cubic BaIr2 in P4332, #212 was studied in SevenNet-l3i5 (machine-learned potential), where its Voigt–Reuss–Hill shear modulus equals 15.36 GPa, its VRH-averaged elastic modulus E equals 43.55 GPa, its elastic tensor component C11 equals 98.91 GPa, its elastic tensor component C12 equals 83.67 GPa, its elastic tensor component C44 equals 24.46 GPa and its polycrystalline Poisson's ratio ν (Hill average) equals 0.418.